{"formula": "MnS", "sg": "I-4m2", "xc": "LDA", "remark": "doubtful: the gap is so narrow that the bands may be inverted", "directional harmonic mean hole mass ⟨1/m_h*⟩⁻¹ [m_0]": 0.713}